Computed values

Ta2Nb5 in R-3m by r2SCAN+SOC => average DOS within approximately ±0.2 eV of the Fermi level 1.355 states/eV per atom
AuCuY2 in Fm-3m by OFR2 => average DOS within approximately ±0.2 eV of the Fermi level 0.560 states/eV per atom, average band velocity magnitude at E_F 4.896 10⁵ m/s
AlBa4Zn in P4/mmm by r2SCAN (remark: doubtful) => average DOS within approximately ±0.2 eV of the Fermi level 0.730 states/eV per atom
Hf2Se3TaTe3 in P3m1, -3% equibiaxial strain in (0001) by r2SCAN => average DOS within approximately ±0.2 eV of the Fermi level 0.402 states/eV per atom